Computed values

Be in solid solution in MoC [P-6m2] (rich limits from the elemental reference phases or the onset of spontaneous vacancy formation, neglecting secondary compound phases) was studied in optB86b-vdW on r2SCAN geometries (remark: not checked against measurements), where its equilibrium activation energy of diffusion as an interstitial, from its most stable site (Mo-rich) equals 4.39 eV and its equilibrium activation energy of diffusion as an interstitial, from its most stable site (C-rich) equals 4.39 eV.